## hexagonal CrOs4 [P63/mmc]
DFT-r2SCAN results
D_calc: 19.46 g/cm³
energy relative to competing phases: 78 meV/atom
cohesive energy: 7.12 eV atom⁻¹
electronic density of states at the Fermi level N(EF): 0.68 per eV per atom

## tetragonal HoNiSb2 [P4/nmm]
DFT-r2SCAN results
D_calc: 8.84 g/cm³
energy relative to competing phases: 71 meV/atom
electronic density of states at the Fermi level N(EF): 0.56 per eV per atom

## monoclinic FeTa2S6 [Cm]
r²SCAN+rVV10 results
D_calc: 6.13 g/cm³
energy relative to competing phases: 42 meV/atom
cohesive energy: 5.41 eV atom⁻¹

## Mg(OH)2·H2O [P1]
r²SCAN+D3 results
D_calc: 2.24 g/cm³
energy relative to competing phases: 81 meV/atom

## hexagonal OsBe2 [P-62m]
DFT-r2SCAN results
D_calc: 10.63 g/cm³
energy relative to competing phases: 423 meV/atom
cohesive energy: 5.14 eV atom⁻¹
electronic density of states at the Fermi level N(EF): 0.35 per eV per atom

## rhombohedral Ca2Ir3Zn14 [R-3m]
DFT-r2SCAN results
D_calc: 8.64 g/cm³
energy relative to competing phases: -50 meV/atom
cohesive energy: 2.76 eV atom⁻¹
electronic density of states at the Fermi level N(EF): 0.46 per eV per atom

## marcasite sodium superoxide
r²SCAN+rVV10 results
D_calc: 2.37 g/cm³
energy relative to competing phases: -40 meV/atom
cohesive energy: 3.17 eV atom⁻¹
experimental value: density = 2.25 g/cm³ (marcasite type (III), below -77 C)

## monoclinic Li3Ni4O8 [C2]
r²SCAN+U results
D_calc: 4.74 g/cm³
energy relative to competing phases: 43 meV/atom

## rhombohedral Mg4Ti4B6O5 [R-3m]
DFT-PBE results
D_calc: 4.14 g/cm³
energy relative to competing phases: 13 meV/atom
cohesive energy: 6.11 eV atom⁻¹
electronic density of states at the Fermi level N(EF): 0.11 per eV per atom

## gamma-magnesium hydride [Pbcn]
DFT-r2SCAN results
D_calc: 1.47 g/cm³
energy relative to competing phases: -263 meV/atom
cohesive energy: 2.39 eV atom⁻¹
experimental value: MgH2 (P42/mnm): cohesive energy = 658.3 kJ/mol (enthalpy of atomisation at 298 K); MgH2 (tetragonal, P42/mnm): density = 1.45 g/cm³ (298 K)

## orthorhombic iron oxyfluoride [Pna21]
r²SCAN+rVV10 results
D_calc: 4.80 g/cm³
energy relative to competing phases: 45 meV/atom
cohesive energy: 4.99 eV atom⁻¹
experimental value: FeOF (rutile, P42/mnm): density = 4.56 g/cm³ (X-ray density, X-ray cell)

## tetragonal rubidium niobate [I4/mmm]
DFT-r2SCAN results
D_calc: 2.20 g/cm³
energy relative to competing phases: 110 meV/atom
cohesive energy: 5.76 eV atom⁻¹

## chalcopyrite lithium indium selenide
DFT-r2SCAN results
D_calc: 4.41 g/cm³
energy relative to competing phases: -72 meV/atom
cohesive energy: 3.31 eV atom⁻¹
experimental value: LiInSe2 (orthorhombic, Pna21): density = 4.47 g/cm³

## orthorhombic CsP [P212121]
r²SCAN+rVV10 results
D_calc: 4.00 g/cm³
energy relative to competing phases: 5 meV/atom
cohesive energy: 2.74 eV atom⁻¹

## tetragonal YCoIrGa2 [P4/nmm], spin-paired calculation
DFT-PBE results
D_calc: 9.27 g/cm³
cohesive energy: 4.91 eV atom⁻¹
electronic density of states at the Fermi level N(EF): 0.69 per eV per atom

## rhombohedral FeAlCl6 [R3]
r²SCAN+rVV10 results
D_calc: 2.73 g/cm³
energy relative to competing phases: 0 meV/atom
cohesive energy: 3.57 eV atom⁻¹

## NaLiO [R-3]
DFT-r2SCAN results
D_calc: 2.30 g/cm³
cohesive energy: 3.35 eV atom⁻¹

## hexagonal SrSb [P63/mmc]
DFT-r2SCAN results
D_calc: 4.65 g/cm³
energy relative to competing phases: 20 meV/atom
cohesive energy: 3.32 eV atom⁻¹
electronic density of states at the Fermi level N(EF): 0.25 per eV per atom

## tetragonal TlCu2Te2 [I4/mmm]
r²SCAN+rVV10 results
D_calc: 7.99 g/cm³
energy relative to competing phases: -27 meV/atom
cohesive energy: 3.29 eV atom⁻¹
electronic density of states at the Fermi level N(EF): 0.32 per eV per atom

## monoclinic bismuth(III) oxide [C2/c]
DFT-r2SCAN results
D_calc: 9.15 g/cm³
energy relative to competing phases: 43 meV/atom
cohesive energy: 3.86 eV atom⁻¹
experimental value: Bi2O3 (monoclinic, P21/c): cohesive energy = 3.573 eV per atom (0 K); Bi2O3 (α (bismite), P21/c): density = 9.371 g/cm³ (298 K, X-ray density)

## tetragonal CaPt2Si2 [I4/mmm]
DFT-r2SCAN results
D_calc: 9.27 g/cm³
energy relative to competing phases: 52 meV/atom
cohesive energy: 5.52 eV atom⁻¹
electronic density of states at the Fermi level N(EF): 0.47 per eV per atom

## orthorhombic Mn2NiPtSb2 [Amm2]
DFT-r2SCAN results
D_calc: 9.73 g/cm³
energy relative to competing phases: 302 meV/atom
cohesive energy: 3.84 eV atom⁻¹
electronic density of states at the Fermi level N(EF): 0.44 per eV per atom

## Li2BaCdAs2 [P2/m]
DFT-r2SCAN results
D_calc: 5.01 g/cm³
energy relative to competing phases: 8 meV/atom
cohesive energy: 2.93 eV atom⁻¹

## orthorhombic UCr2B6 [Immm]
DFT-r2SCAN results
D_calc: 8.35 g/cm³
energy relative to competing phases: -57 meV/atom
cohesive energy: 6.07 eV atom⁻¹
electronic density of states at the Fermi level N(EF): 0.37 per eV per atom